DFT results

TaNbMoMn (P4mm, no. 99), Mn-site Cr, 1/8 substitution; r2SCAN; substitution energy 0.2 eV
Ag4ZnIn2 (C2/m, no. 12), (100) slab, 11.9 Å slab; PET-OMat-S (machine-learned potential); surface energy 0.6 J/m²
Ta3Nb2Fe (Cmmm), (010) surface, 13.5 Å film; r2SCAN (remark: doubtful); net moment 0.2 μB per atom
Cd6SSe4Te (Cm), neutral H interstitial, 36-atom cell; HSE06; computed widest gap near the Fermi level 1.137 eV; computed gap between filled and empty levels 0.000 eV